DD-PBE0 on HSE06 geometries predicts that Mn on La's site in hexagonal La2O3 (space group P-3m1) (charge +2, spin 1, about C3v symmetry) has a total spin population on the La atoms of 0.01 electrons, a total spin population on the Mn atoms of 1.81 electrons and a total spin population on the O atoms of 0.17 electrons.